DFT results

At the r2SCAN+D3(BJ) level, orthorhombic GaAl3P2Sb2 (space group Amm2) (remark: doubtful) shows a mean electronic relative permittivity of 9.663 and a long-wavelength refractive index (mean over directions) of 3.109.
According to PBEsol, zinc blende MgTe (+0.5% (110) biaxial strain) has a mean electronic relative permittivity of 5.583 and a long-wavelength refractive index (mean over directions) of 2.363.
According to PBEsol, rhombohedral CdPbSSe (space group R3m) (in the MgPbSSe lattice) (remark: doubtful) has a mean electronic relative permittivity of 14.83 and a long-wavelength refractive index (mean over directions) of 3.851.
According to PBEsol, orthorhombic TaNbN2 (space group Imm2) (-2% (001) biaxial strain) (remark: doubtful) has a mean electronic relative permittivity of 21.80 and a long-wavelength refractive index (mean over directions) of 4.669.
According to EV93, CsGaBr6 (space group P1) has a mean electronic relative permittivity of 2.986 and a long-wavelength refractive index (mean over directions) of 1.728.
At the r2SCAN level, monoclinic Ca2Sb2O7 (space group P2_1) (remark: doubtful) shows a mean electronic relative permittivity of 3.923 and a long-wavelength refractive index (mean over directions) of 1.981.
At the PBEsol level, orthorhombic Zn6SSe2Te3 (space group Pmm2) (remark: doubtful) shows a mean electronic relative permittivity of 8.228 and a long-wavelength refractive index (mean over directions) of 2.869.
According to PBEsol, tetragonal NaMgSb (space group P4/nmm) (+2% [110] uniaxial strain, lateral dimensions fixed) (remark: doubtful) has a mean electronic relative permittivity of 9.481 and a long-wavelength refractive index (mean over directions) of 3.079.